First-principles data

DFT-r2SCAN gives ordered PdIn$_{0.5}$Al$_{0.5}$ (space group Fm$\bar{3}$m) a magnetic moment of 0.0 μB per atom.

DFT-HSE06 predicts that lanthanum(III) molybdate (La$_{2}$Mo$_{3}$O$_{12}$) (space group C2/c) has a magnetic moment of 0.0 μB per atom.